Computed values

Calculations on a Sc substitutional on Si in 4H-silicon carbide (4H polytype, charge -1, on the Si site with 4 C at 1.88 to 1.89 Å, atom: Si with 4 C at 1.82 to 1.90 Å, 3.1 Å from the defect) with DFT (r2SCAN) yield a ground-state Bader charge of Si of 2.75 e and a shift in the QTAIM atomic charge of Si from its value in the defect-free crystal of 0.01 e.